| Formula | Space group | Method | Result | lab value |
|---|---|---|---|---|
| tetragonal NbScBa2O6 | P4/mmm | DFT (PBE) | mass density 5.858 g/cc; average nearest-neighbor distance 2.190 angstrom; lattice parameter a 4.146 angstrom; unit-cell parameter c 8.386 angstrom; average nearest-neighbor distance at the 6-coordinate Nb site 2.032 angstrom | - |
| orthorhombic Ti2PbBaO6 | Amm2 | r2SCAN meta-GGA | mass density 6.970 g/cc; average nearest-neighbor distance 2.033 angstrom; lattice parameter a 7.879 angstrom; unit-cell parameter b 5.663 angstrom; unit-cell parameter c 5.727 angstrom; average nearest-neighbor distance at the 6-coordinate Ti site 2.007 angstrom | - |
| orthorhombic Ga3PBiSb | Imm2 | DFT (PBE) | mass density 5.688 g/cc; average nearest-neighbor distance 2.587 angstrom; lattice parameter a 4.272 angstrom; unit-cell parameter b 4.272 angstrom; unit-cell parameter c 18.27 angstrom; average nearest-neighbor distance at the 4-coordinate Bi site 2.726 angstrom | - |
| wurtzite cadmium(II) selenide | - | DFT (PBE) | mass density 5.340 g/cc; average nearest-neighbor distance 2.682 angstrom; lattice parameter a 4.383 angstrom; unit-cell parameter c 7.154 angstrom; average nearest-neighbor distance at the 4-coordinate Cd site 2.684 angstrom | density = 5.74 g/cm³ (300 K), a = 6.05 Å |